Computed values

Compound  Space group  Theory  Formation energy per atom [eV/atom]  lab value
TlC₄F  #1  r²SCAN+rVV10  -0.6  -
NiSrO₂  #63  HSE06  -2.0  -
NaCaPO4  P3m1  r²SCAN+rVV10  -2.8  NaCaPO4 (phase not stated): formation enthalpy -2004.1 kJ/mol (298 K)
Be₂Pt₂Ba  #139  PBE  -0.6  -